Calculated properties

We ran r2SCAN+rVV10 on rev-vdW-DF2 geometries on an ordered monolayer of the alcohol C8H18O (R-OH → RO* + ½ H2, R = octyl) on Mo(110) (clean surface) (2-molecule cell, 4.09 molecules/nm²) (remark: this kind of calculation missed its lab check; such changes were mostly too negative) and found that its change in work function on coating is -2.06 eV. We ran HISS on a Co substitutional on Ti (Co_Ti) in rutile (titanium dioxide) (total spin moment of 3 μB in the +2 charge state and 2 μB in the +1 charge state) (remark: the same atoms are lower as another defect; one charge is never the lowest (negative U); depends on the cell's size; the host also self-traps holes; such values missed their lab check) and found that its vertical photoionization energy (hole release from charge +2) is 2.41 eV. When an In atom (bonded to 4 O at 2.04 to 2.32 Å and 1 Zn at 2.95 Å; 2.0 Å from the defect's centre; 7.0 Å into the amorphous In3GaZn2O8 from the interface) at an O vacancy (charge 0; 5.2 Å into the amorphous In3GaZn2O8 from the interface) in a stack of amorphous Al2O3 film on amorphous In3GaZn2O8 is calculated with HSE06 ΔSCF (remark: atoms' shifts narrowly missed their lab check; one small model of the interface), the core-level In 3d binding-energy shift (relative to the mean line inside the amorphous In3GaZn2O8 without the defect) is -0.13 eV. When SiH3CH3/Si-terminated Mo3Si(110) with an Cl precoverage of 8.9 nm⁻² (cell cross-section 1.35 nm^2) is calculated with rev-vdW-DF2, the net Bader charge on the adsorbate is 0.01 e, the work function change on adsorption is 0.01 eV and the highest harmonic wavenumber of the adsorbate is 3028 cm-1. When the dissociation of adsorbed CH3CH2OH into adsorbed CH3CHOH and H on CH2CHCHCH2-precovered Ru(0001) (2.0 CH2CHCHCH2 per nm²) (cell cross-section 1.02 nm^2) is calculated with harmonic transition-state theory on rev-vdW-DF2 (remark: this method missed its lab check on clean surfaces' barriers; any barrier to entering the layer is left out), the log10 of the reaction probability per collision from the gas (300 °C, if the layer doesn't block it) is -4.2. When the Hf–C complex (Hf_Al–C_O) in α-alumina (R-3c) (charge 0, spin 1/2, about C1 symmetry, nucleus: O with 4 Al at 1.87 to 1.94 Å, 2.83 Å from the atom with the most spin) is calculated with r2SCAN on HSE06 geometries, the net spin on the atom (in its Voronoi cell) is 0.012 electrons. When the P–P complex (P_Si–P_Si) in β-silicon nitride (P6_3/m) (total spin moment of 1 μB in the -1 charge state and 0 μB in the -2 charge state) is calculated with DFT-HSE06 (remark: it has rearranged away from the named sites; one charge is never the lowest (negative U); such barriers missed their lab check, and real ones can be far lower), the classical capture barrier from the configuration-coordinate curves (electron capture at charge -1) is 0.01 eV, the Marcus capture barrier (electron capture at charge -1) is 0.01 eV and the Marcus capture barrier (hole capture at charge -2) is 1.67 eV. When the gas-phase silylation ZnCl2 + Si2Cl6 → Zn(SiCl3)Cl + SiCl4 is calculated with transition-state theory with Eckart tunneling on ωB97M-V//ωB97X-D3(BJ) (remark: not checked against measurements), the log10 of the reaction probability per collision (100 °C, high-pressure limit) is -25.8, the log10 of the reaction probability per collision (200 °C, high-pressure limit) is -21.3, the log10 of the reaction probability per collision (300 °C, high-pressure limit) is -18.4 and the log10 of the reaction probability per collision (400 °C, high-pressure limit) is -16.3. We ran r2SCAN+rVV10 on the reaction Ga-O-H* + Zr(NMe2)4 → Ga-O-Zr(NMe2)3* + HNMe2 (next cycle's ligand exchange; following O-H* + GaMe3 → O-GaMe2* + CH4 and then O-GaMe2* + H2O → O-GaMe(OH)* + CH4 and then O-GaMe(OH)* + H2O → O-Ga(OH)2* + CH4; the grafted Ga is bonded to one O and one OH of the surface) on (101)-oriented alpha-cristobalite SiO2 with a silanol number of 4.9 OH/nm2 (all single silanols) (slab area 1.63 nm² per cell) (remark: other bonds change too; the starting surface has a lower form) and found that its length of the new Zr-O bond in the product is 1.94 Å. When the dissociation of adsorbed CH3OH into adsorbed CH3O and H on PF3-precovered Rh(111) (3.0 PF3 per nm²) (cell cross-section 1.01 nm^2) is calculated with rev-vdW-DF2 (remark: this method missed its lab check on clean surfaces' barriers), the activation barrier from the adsorbed reactant is 0.89 eV, the reverse activation barrier from the separately adsorbed products is 1.00 eV and the energy of the transition state less that on the clean surface, both relative to the gas is -0.04 eV. We ran DFT-r2SCAN on a Zn atom (bonded to 4 O; 3.40 Å from the defect) at an O vacancy holding one H (charge +1; as H on metal; the missing O was bonded to 2 In and 1 Ga; nearest metals In at 2.0 Å, Ga at 2.0 Å, In at 2.1 Å, Ga at 3.2 Å and Zn at 3.6 Å) in amorphous In-Ga-Zn oxide (In:Ga:Zn = 2:1:2) (remark: not checked against measurements; a learned potential made the glass; includes a lasting rearrangement of the glass; without the cell's charged background, about 0.2 eV higher per unit of positive charge; with the core hole its sign may differ) and found that its initial-state Zn 1s binding-energy shift (relative to its element's mean in the defect-free film) is 0.18 eV and its initial-state Zn 1s binding-energy shift (relative to the same atom without the defect) is -0.11 eV. We ran one-shot HSE06 on r2SCAN+rVV10 orbitals and geometries on a freestanding HfO2 membrane with (100) faces and 6 cation layers, derived from the polar oIII polymorph (Pca2_1) (spontaneous polarization along c, 1×2 cell, bare surfaces, co-doped with 1 Ta (on Hf) and 1 N (on O) per 51 Å², dopants in the outermost cation plane) (remark: the same calculation in r2SCAN+rVV10 missed its lab check; the doped film is only metastable with the dopants in the middle) and found that its segregation energy from the film's middle (negative if favorable) is -0.672 eV per Ta. When the gas-phase addition Ir(Me-amd)(CO)2 + Si2H6 = Ir(Me-amd)(SiH3)2(CO)2 (Me-amd: N,N'-dimethylacetamidinate) is calculated with ωB97M-V//ωB97X-D3(BJ) (remark: this method missed its lab check on transition metals' reaction enthalpies), the reaction enthalpy at 298 K is -112.7 kJ/mol, the Gibbs energy of reaction at 100 °C and 1 bar is -48.5 kJ/mol, the Gibbs energy of reaction at 200 °C and 1 bar is -31.1 kJ/mol, the Gibbs energy of reaction at 300 °C and 1 bar is -13.9 kJ/mol and the Gibbs energy of reaction at 400 °C and 1 bar is 3.2 kJ/mol. When cation-deficient wurtzite ZnO with 4.17% of cation sites vacant to compensate Sc on 8.33% of cation sites (zero stress, one Zn42Sc4O48 special quasirandom structure (SQS)) is calculated with HSE06 on r2SCAN+rVV10 geometries (remark: this method missed its lab check), the calculated band gap (counting any defect levels) is 2.9 eV. We ran DFT-r2SCAN on a Mo substitutional on Al (Mo_Al) in rhombohedral lanthanum aluminate (R-3c) and found that its distance from the Mo atom to its nearest neighbour, O (charge +3) is 1.90 Å, its displacement of the Mo atom from the lattice site (charge +3) is 0.00 Å, its distance from the Mo atom to its nearest neighbour, O (charge +2) is 1.90 Å, its displacement of the Mo atom from the lattice site (charge +2) is 0.00 Å, its distance from the Mo atom to its nearest neighbour, O (charge +1) is 1.97 Å and its displacement of the Mo atom from the lattice site (charge +1) is 0.00 Å. When the reaction HCl(g) → Cl* + H* (dissociative adsorption; Cl goes to the In adatom and H to the N rest atom) at an adatom and the nearest rest atom (bare In and bare N) on clean InN(000-1)-(2×2) surface with In adatoms (periodic surface cell, 1.30 nm²) is calculated with HSE06-D3(BJ)//r2SCAN+rVV10 (remark: not checked against measurements), the reaction energy (from the separated reactants to the product) is -4.06 eV. When an O atom (of a hydroxyl; neighbours Zn at 2.06 Å (which has 4 O), In at 2.23 Å (5 O), In at 2.42 Å (6 O); H at 0.978 Å; 0.98 Å from the defect) at interstitial H (charge +1; as a hydroxyl; nearest metals Zn at 2.5 Å, In at 2.7 Å, In at 2.8 Å, In at 3.2 Å and In at 3.2 Å) in amorphous indium gallium zinc oxide with an atomic ratio of In:Ga:Zn = 2:1:1 (1 eV smearing, energy calibration from the experimental ZnO peak position) is calculated with r2SCAN with half a core hole (remark: such values missed their lab check; a learned potential made the glass), the onset of the O K-edge absorption (where the cross-section reaches 0.25 Mb) is 533.13 eV, the centroid of the O K-edge absorption (over 528 to 548 eV) is 539.75 eV, the peak energy of the O K-edge absorption (1st of 2 peaks) is 538.5 eV and the peak energy of the O K-edge absorption (2nd of 2 peaks) is 544.3 eV. When gaseous WI6 (name: tungsten hexaiodide) is calculated with G0W0@ωB97X-D3(BJ)//ωB97X-D3(BJ) (remark: not checked against measurements), the binding energy of occupied level 1 (counted from the highest, with levels of like energy grouped) is 8.6 eV, the binding energy of occupied level 2 (counted from the highest, with levels of like energy grouped) is 9.1 eV, the binding energy of occupied level 3 (counted from the highest, with levels of like energy grouped) is 9.5 eV, the binding energy of occupied level 4 (counted from the highest, with levels of like energy grouped) is 11.4 eV, the binding energy of occupied level 5 (counted from the highest, with levels of like energy grouped) is 12.0 eV and the binding energy of occupied level 6 (counted from the highest, with levels of like energy grouped) is 12.5 eV. When CH3CNCH2 adsorbed on Al/Cu-terminated θ-CuAl2(101) is calculated with rev-vdW-DF2 (remark: this method missed its lab check), the formation energy (against CH4(g), NH3(g) and H2(g)) is 3.19 eV. When the reaction Si-O + HBr → Si-Br + H-O of one molecule with one Si-O bond in amorphous Si36F8O68 representing fluorosilicate glass (SiOF) with 7 at.% F (transition structure for scission of a representative 1.62 Å bond in a 142° Si–O–Si bridge, target Si bound to 4 O, departing O to 2 Si) is calculated with r2SCAN+rVV10 (remark: the glass is a bond-switching model; the highest of 2 saddles), the imaginary wavenumber with the rest of the glass held still is 110 cm-1, the distance from the attacked Si to the leaving O is 1.76 Å, the distance from the attacked Si to the molecule's Br is 2.74 Å, the distance from the molecule's Br to the transferred H is 1.83 Å and the distance from the leaving O to the transferred H is 1.13 Å. When an O atom (bonded to 2 In and 2 Zn; 2.72 Å from the defect) at an O vacancy holding one H (charge +1; as H on metal; the missing O was bonded to 1 In and 3 Zn; nearest metals Zn at 1.7 Å, Zn at 2.0 Å, Zn at 2.3 Å, In at 2.8 Å and In at 3.1 Å) in amorphous In-Zn oxide (In:Zn = 1:2) is calculated with DFT-r2SCAN (remark: such values missed their lab check; a learned potential made the glass; includes a lasting rearrangement of the glass), the quadrupole coupling C_Q of ¹⁷O is 2.63 MHz and the field-gradient asymmetry η is 0.45. When the band of the antisymmetric C-H stretch of CH2 bonded to C and Ir (one mode per cell) at the reacting site before the step ZnEt* → Zn* + Et* (earlier: ZnEt2 dissociates at its bond to Et) on bare (111)-oriented Ir (supercell cross-section 1.0 nm²) is calculated with r2SCAN+rVV10 (remark: not checked against measurements; noisy force constants), the infrared intensity (per cell, field normal to the surface) is 0.0 km/mol. We ran r2SCAN+rVV10 on Pca2₁ ZrO2 with Sr on 6.25% and Nb on 12.5% of the cation sites (stress-free, single Zr26Nb4Sr2O64 special quasirandom structure, collective polarization reversal through the Pbcm intermediate with oxygen crossing the cation planes) (remark: this method missed its lab check; real films switch at far lower fields) and found that its intrinsic coercive field from the path's steepest slope (forward) is 12.2 MV/cm and its intrinsic coercive field from the path's steepest slope (backward) is 14.8 MV/cm. When a regular Hf-O bond in the near-interface region of HfO2 on the (001) surface of Si (1.7 Å into the amorphous HfO2 from interface 1, the upper (001) face of Si against HfO2, total charge 0, reaction: Hf-O + NH3 → Hf-NH2 + H-O) is calculated with r2SCAN+rVV10 + transition-state theory with a kT/h prefactor (remark: one path at one site in one model; the bonds that change differ from those named; not checked against measurements), the log10 of the zero-point-corrected forward rate per second (at 125 °C) is -5.4, the log10 of the zero-point-corrected forward rate per second (at 400 °C) is 2.3, the log10 of the zero-point-corrected reverse rate per second (at 125 °C) is 7.1 and the log10 of the zero-point-corrected reverse rate per second (at 400 °C) is 9.7. When the gas-phase dissociative electron attachment e⁻ + SeMePh → SePh⁻ + CH3 is calculated with r2SCAN-D4//ωB97X-D3(BJ) (remark: not checked against measurements), the thermochemical threshold energy at 0 K is 0.11 eV. We ran r2SCAN ΔSCF on an In atom (with a share of the trapped electrons; neighbours O at 2.20, 2.28, 2.29, 2.30 and 2.47 Å; nearest metal Zn at 2.68 Å; 2.16 Å from the defect) at an O vacancy holding one H (charge -1; as H on metal; the missing O was bonded to 1 In and 3 Zn; nearest metals Zn at 1.9 Å, Zn at 2.0 Å, Zn at 2.1 Å, In at 2.2 Å and Zn at 3.1 Å) in amorphous indium-zinc oxide (1:3 In:Zn) (remark: not checked against measurements; a learned potential made the glass; it may ionize in a larger cell; metals trap two of the electrons, and in HSE06 such forms are almost never as stable as charge +1; without the cell's charged background, about 0.2 eV higher per unit of positive charge) and found that its core-level In 3d binding-energy shift (relative to its element's mean in the defect-free film) is -0.65 eV. When the gas-phase abstraction Ti(N(CH3)2)2Cl2 + O → Ti(CH3NCH2)(N(CH3)2)Cl2 + OH is calculated with ωB97X-D3(BJ), the activation entropy at 298 K and 1 bar (from separated reactants, triplet path) is -127.8 J/(mol K) and the zero-point contribution to the activation enthalpy (from separated reactants, triplet path) is -13.3 kJ/mol. When the vacancy–Ta complex (V_Sn–Ta_Sn) in cassiterite (tin dioxide) (charge -2, spin 1/2, about C1 symmetry, nucleus: Sn with 6 O at 1.93 to 2.12 Å, 2.1 Å from the atom with the most spin) is calculated with DFT-HSE06, the net spin on the atom (in its Voronoi cell) is -0.005 electrons, the net s spin on the atom (in its PAW sphere) is -0.004 electrons, the net p spin on the atom (in its PAW sphere) is -0.007 electrons, the net d spin on the atom (in its PAW sphere) is -0.001 electrons and the net f spin on the atom (in its PAW sphere) is 0.002 electrons. When an O atom (neighbours Ga at 1.86 Å (which has 4 O), Ga at 1.92 Å (5 O), In at 2.09 Å (5 O)) in amorphous indium gallium zinc oxide with an atomic ratio of In:Ga:Zn = 1:4:1 (undefected host, quenched structure no. 2, broadening width 1 eV, energies corrected to reproduce the experimental peak in ZnO) is calculated with r2SCAN with a full core hole (remark: such values missed their lab check; a learned potential made the glass), the onset of the O K-edge absorption (where the cross-section reaches 0.25 Mb) is 532.56 eV, the centroid of the O K-edge absorption (over 528 to 548 eV) is 538.63 eV, the peak energy of the O K-edge absorption (1st of 2 peaks) is 533.6 eV and the peak energy of the O K-edge absorption (2nd of 2 peaks) is 536.7 eV. When a lone Zn adatom on an octahedrally coordinated (1T) HfS2 monolayer is calculated with DFT-PBEsol (remark: the same calculation in r2SCAN+rVV10 missed its lab check on barriers), the hopping diffusion barrier in the easiest direction is 0.124 eV. When an O atom (bonded to 1 In and 2 Ga; 1.87 Å from the defect) at an O vacancy (charge +2; the missing O was bonded to 3 Ga; nearest metals Ga at 2.0 Å, Ga at 2.2 Å, Ga at 2.3 Å, Ga at 3.2 Å and In at 3.5 Å) in amorphous indium-gallium oxide (1:1 In:Ga) is calculated with LAK on r2SCAN geometries (remark: such values missed their lab check; a learned potential made the glass), the quadrupole coupling C_Q of ¹⁷O is 5.53 MHz. We ran DFT-HSE06 on Al substituting for Si near the SiO2/Al0.25Ga0.75N interfaces on both polar faces (amorphous SiO2 on Al0.25Ga0.75N(000-1) (N face), interface no. 2, 1.3 Å from the interface into the SiO2, nearest neighbours 1 N + 3 O) (remark: one site in one model) and found that its net spin moment (charge state 0) is 1 μB, its length of the Al atom's shortest bond, to O (charge state 0) is 1.777 Å, its intrinsic atomic orbital (IAO) charge of the Al atom (charge state 0) is 1.31 e and its largest Hirshfeld spin of one atom, on O (charge state 0) is 0.79 μB.